PBEsol run on TiVO4 in Cmmm, under biaxial strain of -0.5% in the (010) plane finished: N(E) within ~0.2 eV of E_F = 0.448 states/eV per atom, spin polarization P close to the Fermi level = 95.94 %, largest atomic spin magnetic moment = 0.728 Bohr magnetons, ΔE vs. the undeformed cell = 1.014 meV/atom, mean biaxial stress (tension positive) = -3.174 GPa
PBEsol run on HfZrSi2O8 in I-4m2 finished: lowest ω_opt(Γ) (< 0 if imaginary) = 132.3 cm-1
PBEsol run on Mg5ZnO6 in C2/m, under biaxial strain of -2.4% in the (001) plane finished: maximum first-shell bond length around magnesium = 2.152 angstrom, ε_⊥ (normal to the (001) plane) = 1.756 %
rev-vdW-DF2 run on SnSTe in P3m1 finished: V/N = 27.3 Å³ per atom
GFN1-xTB (tight binding) run on SnGe6Si in Cm, under biaxial strain of -3% in the (001) plane finished: N(E) within ~0.2 eV of E_F = 0.095 states/eV per atom, ΔE vs. the undeformed cell = 15.45 meV/atom, mean biaxial stress (tension positive) = -3.377 GPa
PBE run on Nd2AlGaO6 in R-3, at 15 GPa finished: V/N = 10.5 Å³ per atom
PBE run on HfZrNb2S8 in C2/m finished: computed VBM–CBM gap = 0.00 eV
SevenNet-0 (machine-learned potential) run on Sn5ZnO6 in P-3m1 finished: V/N = 15.4 Å³ per atom